First-principles data

Calculations on C18H19NO (#2) with r2SCAN+rVV10 yield a ΔE_f of -0.06 eV atom⁻¹.
Calculations on MgTaB4 (#191) with r²SCAN yield a ΔE_f of -0.51 eV atom⁻¹.